C<sub>10</sub>H<sub>8</sub>O<sub>4</sub>N<sub>6</sub> (space group P-1) / r²SCAN+rVV10 / theoretical minimum direct band gap 2.99 eV